According to MS2, YAg₂ (space group I4/mmm) has an average DOS within approximately ±0.2 eV of the Fermi level of 0.404 states/eV per atom and an average electron speed at the Fermi level of 5.740 10⁵ m/s.